Simulation summary

r2SCAN meta-GGA predicts that Bi25VO40 (C2) has an upper limit of the energy barrier to polarisation reversal of 77.5 meV/atom, a polar double-well depth (upper bound) of 77.5 meV/atom, an upper bound on the ideal switching field of 136 MV/cm and an energy difference ΔE (non-polar reference minus polar structure) of 77.5 meV/atom.
r2SCAN meta-GGA gives Ti2Ni2InSb (I-42d) (at 600 K) a phonon thermal conductivity along the a axis of 7.0 W/m-K, a κ_lat (b axis) of 7.0 W/m-K and a κph ∥ c of 6.4 W/m-K.